Calculated properties

formula & system & method & remark & average initial-state Zn 1s binding energy shift of the 8 atoms coordinated by 4 O, relative to the average over all Zn atoms [eV] & average initial-state Zn 1s binding energy shift of the 4 atoms coordinated by 5 O, relative to the average over all Zn atoms [eV] \\
\hline
a-In–Ga–Zn–O with cation ratio In:Ga:Zn = 1:4:1 & 12 Zn atoms, quenched, defect-free, sample ID 8 & r2SCAN meta-GGA & not checked against measurements; a learned potential made the glass & 0.07 & -0.14 \\